- a-HfO₂ (6.7 OH/nm²), reaction O-H* + Hf(MeCp)2Me2 → O-Hf(MeCp)Me2* + MeCpH (Hf(MeCp)2Me2 = dimethylbis(methylcyclopentadienyl)hafnium) at a full inhibitor layer of bis(dimethylamino)dimethylsilane (bound by SiMe2(NMe2)2 + H* → SiC4H12N* + C2H7N; 1.7 per nm²), 1.19 nm² supercell: ωB97M-V//r2SCAN+rVV10 (remark: not checked against measurements; a higher saddle may lie on the way; a surface atom is drawn up, over an unknown barrier; an unconfirmed saddle; one patch of a glass that a learned potential made) apparent activation energy relative to the separated reactants 2.57 eV, ΔETS, inhibited minus uninhibited surface, each at its best site 2.48 eV